DFT results

- SrPtGa [P-6m2], neutral vacant Ga site, 24-atom cell: DFT (r2SCAN) average nearest-neighbor outward relaxation at the defect site 0.096 angstrom, maximum displacement of a host atom from its unrelaxed position 0.096 angstrom
- KLaSiSe4 [P21], neutral Se vacancy (site 1 of 4), 28-atom cell: hybrid DFT (HSE06) average nearest-neighbor outward relaxation at the defect site -0.205 angstrom, maximum displacement of a host atom from its unrelaxed position 0.341 angstrom
- Mg2Cd4S5Se [Cm], neutral S vacancy (site 3 of 5), 36-atom cell: DFT (r2SCAN) average nearest-neighbor outward relaxation at the defect site -0.318 angstrom, maximum displacement of a host atom from its unrelaxed position 0.626 angstrom
- In3Al3P5Sb [Cm], neutral Al vacancy (next to 4 P), 36-atom cell: DFT (r2SCAN) average nearest-neighbor outward relaxation at the defect site -0.043 angstrom, maximum displacement of a host atom from its unrelaxed position 0.201 angstrom
- IrB3 [P-6m2], neutral vacant B site (4-fold site), 72-atom cell: DFT (r2SCAN) average nearest-neighbor outward relaxation at the defect site -0.782 angstrom, maximum displacement of a host atom from its unrelaxed position 0.782 angstrom
- Sn3Ge3Si4 [Cm], neutral vacant Ge site (next to 1 Ge and 3 Si), 30-atom cell: DFT (r2SCAN) (remark: doubtful: a label or description may not fit the structure that was computed) average nearest-neighbor outward relaxation at the defect site -0.633 angstrom
- Pt2PdAl [P4/mbm], neutral Pd antisite on the Al site, 32-atom cell: DFT (r2SCAN) average nearest-neighbor outward relaxation at the defect site 0.077 angstrom, maximum displacement of a host atom from its unrelaxed position 0.110 angstrom
- SrAu10Zn2 [P-1], neutral Au vacancy (14-fold site), 26-atom cell: DFT (r2SCAN) average nearest-neighbor outward relaxation at the defect site -0.030 angstrom, maximum displacement of a host atom from its unrelaxed position 0.175 angstrom
- NaCd2GaO4 [I-42m], neutral vacant Na site, 40-atom cell: DFT (r2SCAN) average nearest-neighbor outward relaxation at the defect site 0.176 angstrom, maximum displacement of a host atom from its unrelaxed position 0.177 angstrom
- Ti5NbCN5 [P3m1], neutral C antisite on the N site (site 5 of 5), 48-atom cell: DFT (r2SCAN) (remark: doubtful: the cells may differ in a second way, such as a distortion that only some of them made, so their differences needn't come from the stated change) average nearest-neighbor outward relaxation at the defect site -0.014 angstrom, maximum displacement of a host atom from its unrelaxed position 0.111 angstrom
- Y2ZnAl [Amm2], neutral Zn vacancy, 24-atom cell: DFT (r2SCAN) (remark: doubtful: the result may have an error that comes from the set-up or the analysis) average nearest-neighbor outward relaxation at the defect site 0.059 angstrom
- Ga2B5N6As [Cm], neutral vacant B site (site 3 of 5), 42-atom cell: DFT (r2SCAN) average nearest-neighbor outward relaxation at the defect site 0.267 angstrom, maximum displacement of a host atom from its unrelaxed position 0.305 angstrom
- ScCo2In [P4/mmm], neutral Sc vacancy, 32-atom cell: DFT (r2SCAN) average nearest-neighbor outward relaxation at the defect site -0.030 angstrom, maximum displacement of a host atom from its unrelaxed position 0.083 angstrom
- SrMg11Ni [C2/m], neutral vacant Mg site (next to 12 Mg, 1 Ni and 1 Sr), 52-atom cell: DFT (r2SCAN) average nearest-neighbor outward relaxation at the defect site -0.167 angstrom, maximum displacement of a host atom from its unrelaxed position 2.393 angstrom
- Sc4SbS2 [P21/m], neutral vacant Sb site, 28-atom cell: DFT (r2SCAN) average nearest-neighbor outward relaxation at the defect site -0.147 angstrom, maximum displacement of a host atom from its unrelaxed position 0.358 angstrom
- Ga6AlN3P4 [R3m], neutral vacant N site (site 2 of 3), 56-atom cell: DFT (r2SCAN) average nearest-neighbor outward relaxation at the defect site -0.015 angstrom, maximum displacement of a host atom from its unrelaxed position 0.349 angstrom